{"compound": "anti-B-sesquioxide-type Mg3N2", "space_group": "C2/m", "system": "(100) surface, 15.3 Å film", "method": "HISS", "remark": "doubtful: it includes the strain energy of another functional's geometry", "surface energy [J/m²]": 1.66}
{"compound": "(001) Nb3Ga2C surface", "space_group": "No. 213", "system": "thickness t = 7.0 Å", "method": "PBEsol", "surface energy [J/m²]": 2.70}
{"compound": "(100) TaPt2Ni surface", "space_group": "No. 59", "system": "thickness t = 6.6 Å", "method": "r2SCAN+rVV10", "surface energy [J/m²]": 2.53}
{"compound": "(110) USeTe surface", "space_group": "No. 62", "system": "thickness t = 7.3 Å", "method": "PBEsol", "surface energy [J/m²]": 0.79}
{"compound": "(010) double perovskite MgLa2PtO6 surface", "system": "thickness t = 5.6 Å", "method": "r2SCAN+D3(BJ)-ATM", "surface energy [J/m²]": 1.74}
{"compound": "La2CoMnO6", "space_group": "R-3", "system": "(11-20) surface, 8.2 Å film", "method": "r2SCAN", "surface energy [J/m²]": 1.08}
{"compound": "Hg2SeTe", "space_group": "P-4m2", "system": "(100) surface, 15.7 Å film", "method": "PBEsol", "surface energy [J/m²]": 0.19}
{"compound": "(010) SrBiO2Br surface", "space_group": "No. 11", "system": "thickness t = 4.2 Å", "method": "PBEsol", "surface energy [J/m²]": 0.44}
{"compound": "(10-10) Cd6SSe5 surface", "space_group": "No. 157", "system": "thickness t = 19.2 Å", "method": "HSE06", "surface energy [J/m²]": 0.28}
{"compound": "(110) half-Heusler TiNiSb surface", "system": "thickness t = 12.5 Å", "method": "MACE-MPA-0 (machine-learned potential)", "surface energy [J/m²]": 1.30}
{"compound": "(100) TaIr8 surface", "space_group": "No. 139", "system": "thickness t = 8.2 Å", "method": "MS-PBEl", "remark": "doubtful: it includes the strain energy of another functional's geometry", "surface energy [J/m²]": 3.33}
{"compound": "(110) antifluorite dilithium oxide surface", "system": "thickness t = 14.6 Å", "method": "r2SCAN", "surface energy [J/m²]": 1.09}
{"compound": "(11-20) BaRhO6I surface", "space_group": "No. 149", "system": "thickness t = 5.2 Å", "method": "mBEEF", "remark": "doubtful: it includes the strain energy of another functional's geometry", "surface energy [J/m²]": 0.71}
{"compound": "(100) LaZrCu surface", "space_group": "No. 63", "system": "thickness t = 10.1 Å", "method": "r2SCAN+SOC", "remark": "doubtful: it includes the strain energy of another functional's geometry", "surface energy [J/m²]": 1.16}
{"compound": "(100) V3B2 surface", "space_group": "No. 127", "system": "thickness t = 5.7 Å", "method": "PBEsol", "surface energy [J/m²]": 4.30}
{"compound": "(110) TiTaMo2 surface", "space_group": "No. 99", "system": "thickness t = 4.4 Å", "method": "PBEsol", "surface energy [J/m²]": 2.73}
{"compound": "(0001) CoPt2Al4 surface", "space_group": "No. 166", "system": "thickness t = 20.3 Å", "method": "PBEsol", "surface energy [J/m²]": 1.52}
{"compound": "(001) Ta5W6Mo surface", "space_group": "No. 71", "system": "thickness t = 6.8 Å", "method": "LDA", "remark": "doubtful: it includes the strain energy of another functional's geometry", "surface energy [J/m²]": 3.67}
{"compound": "(100) CeZn2Al2 surface", "space_group": "No. 139", "system": "thickness t = 4.2 Å", "method": "SevenNet-0 (machine-learned potential)", "surface energy [J/m²]": 1.02}
{"compound": "(110) AgAuSn surface", "space_group": "No. 216", "system": "thickness t = 9.0 Å", "method": "mBEEF", "remark": "doubtful: it includes the strain energy of another functional's geometry", "surface energy [J/m²]": 0.63}
{"compound": "HfZrVN3", "space_group": "Imm2", "system": "(010) surface, 8.9 Å film", "method": "mBEEF", "remark": "doubtful: it includes the strain energy of another functional's geometry", "surface energy [J/m²]": 1.37}
{"compound": "(101) Hf5PtZn4 surface", "space_group": "No. 123", "system": "thickness t = 12.9 Å", "method": "HSE06", "remark": "doubtful: it includes the strain energy of another functional's geometry", "surface energy [J/m²]": 1.84}
{"compound": "(110) ordered Ga0.5Al0.5Sb surface", "space_group": "No. 122", "system": "thickness t = 17.4 Å", "method": "PET-OMAD-S+D3(BJ) (machine-learned potential)", "surface energy [J/m²]": 0.82}
{"compound": "RbLiGeF6", "space_group": "P312", "system": "(11-20) surface, 10.4 Å film", "method": "OFR2", "remark": "doubtful: it includes the strain energy of another functional's geometry", "surface energy [J/m²]": 0.68}